Calculated properties

Q: What does DFT-r2SCAN give for F at a vacancy trap on the Si sublattice of hexagonal Ti5Si3 (P6_3/mcm) (F in 3-fold Ti coordination)?
A: The Bader charge of F is -0.88 e and the Bader volume of F is 10.9 Å³.

Task: estimate the DFT-PBEsol result for a SrTiO3-based perovskite alloy with 1 Bi on the Sr sublattice and 1 Sc on the Ti sublattice per 8 formula units (one quasi-random cell, stress-free, space group R3, pseudocubic axes a ≤ b ≤ c) (remark: not checked against measurements; omits the quantum motion that keeps real SrTiO3 non-polar; includes local shifts around the defects).
Answer: mean polar displacement of Ti along a 0.086 Å, mean polar displacement of Ti along b 0.086 Å and mean polar displacement of Ti along c 0.086 Å

Q: What does harmonic transition-state theory on rev-vdW-DF2 give for CH3OH* → CH3* + OH* on Mo(321) precovered with 7.2 Cl atoms/nm² (periodic surface cell of 1.11 square nanometres) (remark: this method missed its lab check on clean surfaces' barriers; any barrier to entering the layer is left out)?
A: The log10 of the reaction probability per collision from the gas (300 °C, if the layer doesn't block it) is -2.8.

Q: What does DFT-r2SCAN give for a Ga dangling bond (backed by three N) with added NH2 near the interface of Al2SiO5 on GaN(0001) (d = 0.8 Å into GaN, interface 1: Ga-polar GaN(0001)/Al2SiO5) (remark: one site in one model; a lower structure may be missing; the passivant also bonds to other atoms; its depth differs with its charge; the same calculation in HSE06 missed its lab check)?
A: The transition level above valence band of GaN (+2/0) is 0.15 eV.

Q: What does DFT-r2SCAN give for decohesion at a (100) layer of lithium atoms substituting for copper in cubic Cu (Fm-3m) (Li at the cleaved surface after relaxation, Li areal density 3.92 nm⁻², i.e. 1 per 4 in-plane primitive cells, uncharged cell, interlayer spacing 1.79 Å at the cut)?
A: The Bader charge of Li is 0.87 e, the shortest Li-Cu distance is 2.588 Å and the height of Li above the outermost host atom is 0.51 Å.

Task: estimate the rev-vdW-DF2 result for the band of the C-H stretch of CH2 bonded to C and N (mixed with the antisymmetric C-H stretch of CH2 bonded to two C; the highest in wavenumber of 3 such; 2 modes per cell) at the reacting site after the step O-H* + SiMe3(NC4H8) → O-SiMe2(NC4H8)* + CH4 on amorphous SiO2 surface with 4.1 OH groups per nm² (slab model with a cell area of 1.5 nm²) (remark: not checked against measurements; one small patch, and a learned potential made the glass; the product may have lower forms).
Answer: infrared intensity (per cell, field normal to the surface) 1.8 km/mol

Task: estimate the r²SCAN on HSE06 geometries result for S on O's site next to Ta on Hf's site in monoclinic HfO2 (P21/c) (charge 0, spin 1/2, on the O site with 3 Hf at a mean 2.08 Å, about C1 symmetry, nucleus: O with 1 Ta at 2.11 Å and 3 Hf at 2.14 to 2.25 Å, 2.11 Å from the atom with the most spin) (remark: in a test radical the isotropic part was over 25% off the all-electron value).
Answer: isotropic ¹⁷O hyperfine coupling a -5.55 MHz and axial ¹⁷O hyperfine coupling b (A∥ = a + 2b) -6.51 MHz

Task: estimate the DFT-r2SCAN result for WC (P-6m2) (WC-type structure, in biaxial tension in (11-20), equal strains in the plane, free along its normal) (remark: past the first instability in r2SCAN).
Answer: in-plane normal stress (along [0001], at the highest stress, positive in tension) 80.0 GPa, in-plane normal stress (perpendicular to [0001] in the plane, at the highest stress, positive in tension) 58.0 GPa, shortest W-C distance (among the unstrained crystal's neighbours, at the highest stress) 2.29 Å and longest W-C distance (among the unstrained crystal's neighbours, at the highest stress) 2.61 Å

Q: What does PBEsol on HSE06 geometries give for a substitutional Be atom adjacent to a substitutional Si atom in cubic C (Fd-3m) (charge -1, spin 1/2, about C3v symmetry, nucleus: Be with 3 C at 1.61 Å and 1 Si at 1.86 Å, part of the defect, 1.86 Å from the atom with the most spin)?
A: The isotropic ⁹Be hyperfine coupling a is -17.6 MHz, the axial ⁹Be hyperfine coupling b (A∥ = a + 2b) is -5.15 MHz, the quadrupole coupling eQVzz/h of ⁹Be is 1.56 MHz and the net spin on the atom (in its Voronoi cell) is 0.223 electrons.

Task: estimate the optB86b-vdW on r²SCAN geometries result for Ta replacing Si in hexagonal Ti3SiC2 (P6_3/mmc) (remark: not checked against measurements).
Answer: solution energy (against bulk Ta and bulk Si) 1.91 eV

Q: What does HSE06 on r²SCAN geometries give for an O atom (bonded to 3 Ga; 3.86 Å from the defect) at an O vacancy with one H 3.0 Å away (charge -1; as H on metal; the missing O was bonded to 3 Ga; the metals nearest to the vacant site are Ga at 1.4 Å, Ga at 1.7 Å, Ga at 2.2 Å, Ga at 3.5 Å and Ga at 3.5 Å) in amorphous InGaO_x (In/Ga = 1/5) (remark: such values missed their lab check; a learned potential made the glass; metals trap two of the electrons, and in HSE06 such forms are almost never as stable as charge +1; includes a lasting rearrangement of the glass)?
A: The quadrupole coupling C_Q of ¹⁷O is 5.26 MHz.

Task: estimate the optB86b-vdW on r²SCAN geometries result for silver impurity atoms dissolved in hexagonal NbSi2 (P6_222) (element-rich limits at μi = μi(pure element) or where a vacancy formation energy reaches zero, other compounds neglected) (remark: the same calculation in r2SCAN missed its lab check; this route is in doubt).
Answer: equilibrium activation energy of diffusion by Nb vacancies, from its most stable site (Nb-rich) 10.50 eV and equilibrium activation energy of diffusion by Nb vacancies, from its most stable site (Si-rich) 6.51 eV